DFT results

Calculations on MoOCl4 on CO/Mo(110) at a precoverage of 10.7 CO/nm² (1.12 nm² surface supercell) with rev-vdW-DF2 (remark: a pose with a barely broken bond is lower; an adsorbed state may be short-lived; it may split as it lands) yield a d_Mo–Cl of the adsorbed species of 2.30 Å and a d_Mo–O of the adsorbed species of 1.66 Å.